{"formula": "AuCd5Pd2", "sg": "No. 65", "xc": "PET-MAD-S 1.6 (machine-learned potential)", "remark": "doubtful: the cell and its end members may not have kept one structure", "E_mix (ref. PdAu3 and PdCd3, both I4/mmm) [meV atom⁻¹]": -61.55}